DFT results

Y2CuAu3Al4 intermetallic (space group P-4m2) / r2SCAN / L*: 74 / CIELAB a*: 10 / b* coordinate in CIELAB colour space: 2 / chroma in the CIE L*a*b* colour space: 10
AuZn2Sn4 intermetallic (space group R-3m) / r2SCAN / L*: 90 / CIELAB a*: 1 / b* coordinate in CIELAB colour space: 3 / chroma in the CIE L*a*b* colour space: 3